With r2SCAN, we obtain for a Ga atom (bonded to 5 O; 2.56 Å from the defect) at interstitial H (charge +1; as a hydroxyl; nearest metals Zn at 2.3 Å, In at 2.4 Å, Ga at 2.6 Å, In at 2.6 Å and Ga at 2.8 Å) in non-crystalline In–Ga–Zn oxide with [In]:[Ga]:[Zn] = 1:2:1 (remark: such values missed their lab check; a learned potential made the glass) a ⁷¹Ga C_Q of -27.5 MHz and an EFG asymmetry parameter η of 0.36.
With HSE06 on r2SCAN geometries, we obtain for a Ga atom (bonded to 4 O; 2.48 Å from the defect) at interstitial H (charge -1; as a hydroxyl; nearest metals Ga at 2.3 Å, Ga at 2.5 Å, Ga at 2.5 Å, Ga at 2.9 Å and In at 3.3 Å) in non-crystalline In–Ga–Zn oxide with [In]:[Ga]:[Zn] = 1:4:1 (remark: such values missed their lab check; a learned potential made the glass; metals trap two of the electrons, and in HSE06 such forms are almost never as stable as charge +1; includes a lasting rearrangement of the glass) a ⁷¹Ga C_Q of -11.9 MHz.
With LAK on r2SCAN geometries, we obtain for a Ga atom (bonded to 5 O; 2.50 Å from the defect) at interstitial H (charge +1; as a hydroxyl; nearest metals Ga at 2.4 Å, Ga at 2.5 Å, Ga at 2.6 Å, In at 2.8 Å and Zn at 2.8 Å) in amorphous In-Ga-Zn oxide (In:Ga:Zn = 2:3:1) (remark: such values missed their lab check; a learned potential made the glass) a ⁷¹Ga C_Q of 21.3 MHz.
With r2SCAN, we obtain for a Ga atom (bonded to 5 O; to 4 O without the defect; 2.47 Å from the defect) at interstitial H (charge +1; as a hydroxyl; nearest metals Ga at 2.5 Å, Ga at 2.6 Å, In at 2.8 Å, Ga at 2.8 Å and In at 2.9 Å) in non-crystalline In-Ga oxide of metal composition In:Ga = 1:5 (remark: such values missed their lab check; a learned potential made the glass) a ⁷¹Ga C_Q of -24.1 MHz and an EFG asymmetry parameter η of 0.19.